formula	method	remark	reaction energy with each species adsorbed separately [eV]
reaction Mo(CH3NCH2)(N(CH3)2)3* → Mo(N(CH3)2)3* + CH3NCH2* on Mo(110)	RPBE//rev-vdW-DF2	this method puts whole depositions too far uphill	-1.66
the reaction CHC(O)CHCCHC* → CCHCCHCO* + CH* on Ru(0001)	RPBE//rev-vdW-DF2	not checked against measurements	-0.80